Relaxed structures from a DFT study of COH adsorbed on Si-terminated ZrSi2(021) (axes c < a < b)

They can include metastable forms and reference structures, such as a clean host or a free molecule. Learned potentials proposed many of the starting structures, and made any amorphous part.

A slab (CHOSi36Zr18), relaxed in rev-vdW-DF2 with the first 30 atoms held:
57
Lattice="9.9472 0 0 -3.7619 9.2084 0 0 0 25" pbc="T T F"
Si 2.498 0.55 6
Si 4.559 3.619 6
Si 6.621 6.689 6
Si 7.399 1.712 6.352
Si -0.487 4.781 6.352
Si 1.575 7.851 6.352
Zr 9.669 0.187 7.045
Zr 1.783 3.256 7.045
Zr 3.845 6.326 7.045
Zr 4.782 1.242 7.301
Zr 6.844 4.311 7.301
Zr -1.041 7.381 7.301
Si -0.833 2.787 7.994
Si 1.229 5.856 7.994
Si 3.291 8.926 7.994
Si 2.007 0.879 8.345
Si 4.068 3.949 8.345
Si 6.13 7.018 8.345
Si 5.917 2.707 9.291
Si -1.969 5.777 9.291
Si 0.093 8.846 9.291
Si 8.756 0.8 9.642
Si 0.871 3.869 9.642
Si 2.932 6.939 9.642
Zr 3.141 2.345 10.335
Zr 5.202 5.414 10.335
Zr -2.683 8.484 10.335
Zr 6.14 0.33 10.591
Zr 8.202 3.4 10.591
Zr 0.316 6.469 10.591
Si 0.512 1.881 11.292
Si 2.574 4.944 11.283
Si 4.632 8.022 11.281
Si 5.407 3.043 11.645
Si -0.41 9.194 11.647
Si -2.489 6.121 11.667
Si 7.255 1.829 12.597
Si -0.677 4.914 12.626
Si 1.404 7.951 12.605
Si 2.275 2.922 12.957
Si 4.31 6.015 13.015
Si -3.573 9.094 13.024
Zr 4.575 1.391 13.606
Zr 6.575 4.453 13.624
Zr -1.275 7.567 13.618
Zr -0.351 2.563 13.935
Zr 1.649 5.481 13.932
Zr 3.705 8.643 13.898
Si 1.901 0.962 14.449
Si 3.906 4.046 14.486
Si 5.905 7.17 14.526
Si 7.038 1.999 14.93
Si 1.164 8.071 14.937
Si -1.097 5.186 15.056
C 0.469 4.251 15.379
O 0.437 3.154 16.235
H 1.338 2.742 16.271

A slab (CHOSi36Zr18), relaxed in rev-vdW-DF2 with the first 30 atoms held:
57
Lattice="9.9472 0 0 -3.7619 9.2084 0 0 0 25" pbc="T T F"
Si 2.498 0.55 6
Si 4.559 3.619 6
Si 6.621 6.689 6
Si 7.399 1.712 6.352
Si -0.487 4.781 6.352
Si 1.575 7.851 6.352
Zr 9.669 0.187 7.045
Zr 1.783 3.256 7.045
Zr 3.845 6.326 7.045
Zr 4.782 1.242 7.301
Zr 6.844 4.311 7.301
Zr -1.041 7.381 7.301
Si -0.833 2.787 7.994
Si 1.229 5.856 7.994
Si 3.291 8.926 7.994
Si 2.007 0.879 8.345
Si 4.068 3.949 8.345
Si 6.13 7.018 8.345
Si 5.917 2.707 9.291
Si -1.969 5.777 9.291
Si 0.093 8.846 9.291
Si 8.756 0.8 9.642
Si 0.871 3.869 9.642
Si 2.932 6.939 9.642
Zr 3.141 2.345 10.335
Zr 5.202 5.414 10.335
Zr -2.683 8.484 10.335
Zr 6.14 0.33 10.591
Zr 8.202 3.4 10.591
Zr 0.316 6.469 10.591
Si 0.512 1.888 11.282
Si 2.588 4.943 11.308
Si 4.631 8.02 11.282
Si -2.476 6.138 11.643
Si -0.433 9.179 11.642
Si 5.384 3.065 11.667
Si 7.196 1.848 12.623
Si -0.651 4.909 12.589
Si 1.395 7.954 12.589
Si 2.242 2.909 12.98
Si 4.34 6.033 12.981
Si -3.589 9.092 12.989
Zr 4.51 1.361 13.625
Zr 6.631 4.518 13.625
Zr -1.286 7.545 13.648
Zr -0.414 2.512 13.876
Zr 1.68 5.553 13.89
Zr 3.703 8.641 13.876
Si 1.77 0.993 14.52
Si 3.938 4.037 14.475
Si 5.935 7.194 14.52
Si -0.849 5.046 14.932
Si 1.192 8.086 14.932
Si 6.912 2.038 14.971
C 5.331 3.098 15.364
O 5.289 3.123 16.78
H 4.51 3.637 17.068

A slab (CHOSi36Zr18), relaxed in rev-vdW-DF2 with the first 30 atoms held:
57
Lattice="9.9472 0 0 -3.7619 9.2084 0 0 0 25" pbc="T T F"
Si 2.498 0.55 6
Si 4.559 3.619 6
Si 6.621 6.689 6
Si 7.399 1.712 6.352
Si -0.487 4.781 6.352
Si 1.575 7.851 6.352
Zr 9.669 0.187 7.045
Zr 1.783 3.256 7.045
Zr 3.845 6.326 7.045
Zr 4.782 1.242 7.301
Zr 6.844 4.311 7.301
Zr -1.041 7.381 7.301
Si -0.833 2.787 7.994
Si 1.229 5.856 7.994
Si 3.291 8.926 7.994
Si 2.007 0.879 8.345
Si 4.068 3.949 8.345
Si 6.13 7.018 8.345
Si 5.917 2.707 9.291
Si -1.969 5.777 9.291
Si 0.093 8.846 9.291
Si 8.756 0.8 9.642
Si 0.871 3.869 9.642
Si 2.932 6.939 9.642
Zr 3.141 2.345 10.335
Zr 5.202 5.414 10.335
Zr -2.683 8.484 10.335
Zr 6.14 0.33 10.591
Zr 8.202 3.4 10.591
Zr 0.316 6.469 10.591
Si 0.519 1.885 11.287
Si 2.576 4.951 11.291
Si 4.635 8.024 11.279
Si 5.404 3.04 11.649
Si -0.411 9.189 11.648
Si -2.485 6.13 11.663
Si 7.251 1.835 12.603
Si -0.685 4.907 12.628
Si 1.417 7.931 12.598
Si 2.277 2.918 12.953
Si 4.3 6.024 13.014
Si -3.574 9.088 13.019
Zr 4.572 1.377 13.609
Zr 6.576 4.462 13.613
Zr -1.276 7.577 13.628
Zr -0.31 2.555 13.948
Zr 1.611 5.476 13.933
Zr 3.709 8.653 13.899
Si 3.952 4.025 14.418
Si 1.857 0.992 14.492
Si 5.903 7.174 14.525
Si 7.049 2.016 14.933
Si 1.175 8.065 14.931
Si -1.132 5.174 15.06
C 0.365 4.14 15.395
O 1.405 4.532 16.256
H 1.112 5.253 16.855

A slab (CHOSi36Zr18), relaxed in rev-vdW-DF2 with the first 30 atoms held:
57
Lattice="9.9472 0 0 -3.7619 9.2084 0 0 0 25" pbc="T T F"
Si 2.498 0.55 6
Si 4.559 3.619 6
Si 6.621 6.689 6
Si 7.399 1.712 6.352
Si -0.487 4.781 6.352
Si 1.575 7.851 6.352
Zr 9.669 0.187 7.045
Zr 1.783 3.256 7.045
Zr 3.845 6.326 7.045
Zr 4.782 1.242 7.301
Zr 6.844 4.311 7.301
Zr -1.041 7.381 7.301
Si -0.833 2.787 7.994
Si 1.229 5.856 7.994
Si 3.291 8.926 7.994
Si 2.007 0.879 8.345
Si 4.068 3.949 8.345
Si 6.13 7.018 8.345
Si 5.917 2.707 9.291
Si -1.969 5.777 9.291
Si 0.093 8.846 9.291
Si 8.756 0.8 9.642
Si 0.871 3.869 9.642
Si 2.932 6.939 9.642
Zr 3.141 2.345 10.335
Zr 5.202 5.414 10.335
Zr -2.683 8.484 10.335
Zr 6.14 0.33 10.591
Zr 8.202 3.4 10.591
Zr 0.316 6.469 10.591
Si 0.52 1.885 11.286
Si 2.575 4.945 11.286
Si 4.64 8.02 11.276
Si 5.396 3.058 11.656
Si -2.488 6.125 11.663
Si -0.429 9.195 11.656
Si 7.236 1.814 12.582
Si -0.65 4.891 12.571
Si 1.419 7.963 12.582
Si 2.257 2.938 13.021
Si 4.33 6 13.012
Si -3.555 9.07 13.012
Zr 6.605 4.471 13.629
Zr -1.279 7.543 13.63
Zr 4.529 1.412 13.66
Zr -0.399 2.495 13.857
Zr 1.663 5.565 13.857
Zr 3.747 8.619 13.911
Si 5.951 7.139 14.534
Si 1.802 1.021 14.559
Si 3.86 4.085 14.559
Si 7.027 1.962 14.947
Si -0.875 5.043 14.899
Si 1.204 8.101 14.946
C 5.89 0.499 15.443
O 5.865 0.517 16.886
H 5.086 1.037 17.162
